crystal; symmetry; functional; remark; energy of formation [eV/atom]
NiPtAg4Cu10; #6; HSE; doubtful: it includes the strain energy of another functional's geometry; 0.1